DFT results

cubic ZrCo4Ni [F-43m] by r²SCAN -> states at the Fermi level 1.15 per eV per atom
Cu2Si [Cmcm] by r²SCAN -> elastic constant (C11) 297 GPa, elastic constant (C12) 108 GPa, elastic constant (C13) 105 GPa, elastic constant (C22) 288 GPa, elastic constant (C23) 102 GPa, elastic constant (C33) 189 GPa
Y4Ga6Al7 [Im-3m] by r²SCAN -> elastic constant (C11) 113 GPa, elastic constant (C12) 62.2 GPa, elastic constant (C44) 44.1 GPa
Ti2Ta6V [C2/m] by r²SCAN -> largest spin moment within a sphere 1.64 μB
monoclinic Cs3BiPu2Te6 [C2/m] by HSE06 -> computed band gap 2.19 eV
hexagonal Y3RhPd2Sn3 [P-62m] by r²SCAN -> field gradient Vzz (Y) -0.56 ×10²¹ V/m², field gradient's asymmetry (Y) 0.46, field gradient Vzz (Rh) 9.50 ×10²¹ V/m², field gradient's asymmetry (Rh) 0.00, field gradient Vzz (Pd) 14.8 ×10²¹ V/m², field gradient's asymmetry (Pd) 0.00
AgZnCoF6 [Cc] by HSE06 -> computed band gap 1.86 eV
cubic PdSi64 [P-43m] by r2SCAN with spin–orbit coupling -> valence split off energy 0.041 eV, valence spin splitting 0.00 meV, conduction spin splitting 0.00 meV
orthorhombic Na2N2O3·H2O [Pbcm] by r²SCAN -> electron effective mass 8.00 m_e
LuNi2Ge2 [I4/mmm] by r²SCAN (remark: metallic, and in good metals electrons carry most of the heat) -> electronic thermal conductivity by Wiedemann Franz at 300 K 32 W/(m K), bulk over shear modulus 2.66, longitudinal sound speed 4.63 km/s, transverse sound speed 2.32 km/s, mean sound speed 2.60 km/s, Debye temperature 311 K, minimum lattice thermal conductivity 0.83 W/(m K)
triclinic NiV3O8 [P1] by r2SCAN+U -> elastic constant (C44) 58.4 GPa, elastic constant (C55) 52.8 GPa, elastic constant (C66) 57.5 GPa, elastic constant (C14) -0.8 GPa, elastic constant (C15) 1.8 GPa, elastic constant (C16) 3.2 GPa
tetragonal Fe5GaP [P4/mmm] by r²SCAN -> plasma frequency 2.75 eV, rms Fermi velocity 2.59 ×10⁵ m/s, resistivity times mean free path 18.4 ×10⁻¹⁶ Ω m², lowest plasma frequency 2.04 eV, highest plasma frequency 3.04 eV, resistivity times mean free path along best axis 15.2 ×10⁻¹⁶ Ω m²
CsCuCl2 [R-3m] by r2SCAN+rVV10 -> field gradient Vzz (Cs) 6.08 ×10²¹ V/m², field gradient's asymmetry (Cs) 0.00, quadrupole coupling size (Cs) 0.504 MHz, highest NQR line (Cs) 0.108 MHz, field gradient Vzz (Cu) -8.82 ×10²¹ V/m², field gradient's asymmetry (Cu) 0.00
hexagonal TaCr2B6 [P6/mmm] by r²SCAN -> states at the Fermi level 0.23 per eV per atom
tetragonal Ca2SbAs2 [P4/mbm] by r2SCAN+rVV10 -> nearest neighbours (Ca–As) 2.92 Å, nearest neighbours (Sb–As) 2.94 Å
triclinic RbCON4H [P-1] by r²SCAN -> shear modulus 7.7 GPa, Young's modulus 20.3 GPa, Poisson ratio 0.32, density 2.53 g/cm³, hydrostatic bulk modulus 12.6 GPa, universal anisotropy index 9.5